DFT results

crystal  space group  system  theory  mean distance from Sb to its 6 nearest neighbours [Å]  mean distance from Bi to its 6 nearest neighbours [Å]
BiSc3SbTe  P2/c  (2,2) superlattice  DFT (r2SCAN)  2.920  2.972